DFT results

1. rock salt BaPo: G₀W₀@r2SCAN calculated least direct gap by G0W0, before the exciton 3.19 eV
2. LaCo2AsN [Cmcm], (112) surface: r²SCAN work function 3.42 eV
3. Sc2Co3Si5 [C2/c]: r²SCAN bulk modulus 161 GPa
4. SrSc2O2 [I4/mmm]: r2SCAN+rVV10 density 2.99 g/cm³, energy above competing phases 160 meV/atom, cohesive energy 5.67 eV/atom, states at Fermi level 0.43 per eV per atom